Simulation summary

bare Si(100), with buckled dimers (p(2×2)), surface Si atom (bonded to 3 Si, and to S of the adsorbate; 0.4 Å below the adsorbate-free surface's top heavy atom) beside reacted SF6 (split into F3S (on Si) and 3 × F (on Si)), coverage 0.85 per nm² by PBEsol ΔSCF on r²SCAN+rVV10 geometries (remark: its lab check passed, but had no case like this; other products may be lower) → core-level Si 2p3/2 binding energy (from the vacuum level of the adsorbate-free surface, calibrated to one measured line) 104.94 eV, core-level Si 2p3/2 binding-energy shift (relative to the substrate's own line) 0.60 eV